Computed values

DFT (r2SCAN) gives a Ga atom (bonded to 4 O; 3.94 Å from the defect) (the higher in shift of 2 such) at an O vacancy (charge +2; the missing O was bonded to 3 Ga; nearest metals Ga at 2.1 Å, Ga at 2.6 Å, Ga at 2.7 Å, Ga at 2.9 Å and Ga at 3.8 Å) in amorphous gallium zinc oxide with an atomic Ga:Zn ratio of 5:1 (remark: not checked against measurements; a learned potential made the glass; includes a lasting rearrangement of the glass; without the cell's charged background, about 0.2 eV higher per unit of positive charge; with the core hole its sign may differ) a Ga 1s binding energy shift without final-state effects, relative to the Ga average in the defect-free film of 0.44 eV and a defect-induced initial-state shift in the Ga 1s binding energy of the same atom of 0.09 eV.
DD-PBE0 on HSE06 geometries gives F on N's site next to Mn on Ga's site in wurtzite GaN (space group P63mc) (charge +1, spin 5/2, about Cs symmetry, nucleus: Ga with 4 N at 1.92 to 1.96 Å, 3.12 Å from the atom with the most spin, mean of 2 alike) (remark: the isotropic part lacks core polarization) an isotropic hyperfine parameter a(⁶⁹Ga) of 8.17 MHz and a ⁶⁹Ga anisotropic hyperfine parameter b (A∥ = a + 2b) of 0.67 MHz.
HSE06 on r2SCAN geometries gives an O atom (bonded to 2 In and 2 Zn; 2.47 Å from the defect) at an O vacancy holding two H (charge 0; as two H on metals; the missing O was bonded to 3 In and 1 Zn; nearest metals Zn at 2.3 Å, In at 2.3 Å, In at 2.4 Å, In at 2.5 Å and In at 3.0 Å) in amorphous In-Ga-Zn-O (In:Ga:Zn = 1:3:6) (remark: such values missed their lab check; a learned potential made the glass) an electric quadrupole coupling constant C_Q of the O-17 nucleus of -2.84 MHz.
r2SCAN+rVV10 gives the band of the symmetric Mo-O stretch of O bonded to In and Mo (one mode per cell) at the reacting site after the step MoO2Cl2 → MoO2Cl* + Cl* on bare InAs(110) (1.6 nm² surface cell) (remark: not checked against measurements; the product may have lower forms) an infrared intensity I⊥ (per cell, field perpendicular to the surface plane) of 0.1 km/mol.
r2SCAN + one-dimensional multiphonon theory with HSE06 coupling gives Sc on Hf's site next to interstitial H in HfZrO4 (space group Pc) (net spin 1 μB at charge +1 and 0 μB at charge 0, in a metastable form at charge +1) (remark: one charge would lose its carrier to a band; the host also self-traps holes; from an extrapolated curve; such values missed their lab check badly, and real capture can be far faster) a hole capture cross-section σp at 300 K via direct multiphonon emission, defect charge q = 0 before capture of 3.1e-19 cm².
HSE06-D3(BJ)//r2SCAN+rVV10 gives the ligand transfer O* + BF3 → O-BF2* + F*, which hands F to a top Hf atom (originally bonded to 5 O) on bare amorphous HfO2 (1.19 nm² cell) (remark: not checked against measurements; a ligand has nearly transferred in the adsorbed state; one patch of a glass that a learned potential made) a ΔE_ads before reaction (negative if bound) of -2.31 eV.
TASK on r2SCAN+rVV10 geometries predicts that a short-circuited Mo(110)/HfO2(001)/Mo(110) capacitor with a polar Pca2_1 film (8 cation planes thick, bcc Mo strained to fit the film, abrupt single-domain model, polarization counted from cubic fluorite, with 1/2 O removed and 1/2 N added for each outermost cation at its top interface, polarized away from the top interface) (remark: not checked against measurements) has an E⊥ in the film (normal to the film plane, negative if opposing P) of 1.6 MV/cm.
harmonic transition-state theory on rev-vdW-DF2 gives the reaction CH3OH* → CH3O* + H* on Ir(111) precovered with 1.9 acac per nm² (1.61 nm² cell, acac: acetylacetonate) (remark: this method missed its lab check on clean surfaces' barriers; the barrier may be too high, as the path starts above the reactants' lowest state) a log10(kf/s⁻¹) at 200 °C of 7.0, a log10(kf/s⁻¹) at 300 °C of 8.1, a log10(kf/s⁻¹) at 400 °C of 8.9 and a log10 of the reverse reaction rate per site in s⁻¹ at unit coverages and 300 °C of 7.7.